compound & case & theory & remark & transition-state energy relative to that on the clean surface, both referenced to the gas phase [eV] \\
\hline
MoF$_{6}$* dissociation to MoF$_{5}$* + F* on CH$_{3}$/Mo(110) with 3.6 CH$_{3}$ species/nm² & in-plane cell area 1.12 nm² & rev-vdW-DF2 & this method missed its lab check on clean surfaces' barriers; the saddle is mainly another motion than the bond's breaking; the clean surface's value is doubtful; further bonds break past the saddle & -0.22 \\
the reaction Ru(dmpd)2* + O* → Ru(CH3C(CH)CHC(CH2)CH3)(dmpd)* + OH* on Ru(0001) precovered with 5.0 O per nm² & 1.59 nm² cell, dmpd: 2,4-dimethylpentadienyl & RPBE//rev-vdW-DF2 & the clean surface's cell may differ in width & 0.63 \\